First-principles data

Pd2Ti in I4/mmm, +3% uniaxial strain along [100], other dimensions held by r2SCAN => mean nearest-neighbour distance 2.703 Å, d_min(Pd–first shell) 2.703 Å, distance from Pd to its farthest first-shell neighbor 3.346 Å